With r2SCAN+rVV10, we obtain for a Sb atom (in C4H10O2Sb; bonded to 2 O, and to Si of the surface) of the adsorbed product of the step Si-H* + Sb(OEt)3 → Si-Sb(OEt)2* + EtOH on Si(100)-(2×1), with one H on each dimer atom (coverage 0.85 per nm²) (remark: the product may have lower forms) a length of the shortest antimony–oxygen bond of 1.97 Å, a longest Sb–O bond length of 1.98 Å, a Sb–Si bond length to the surface of 2.62 Å and a height z (z = 0 at the top heavy atom of the adsorbate-free surface) of 2.3 Å.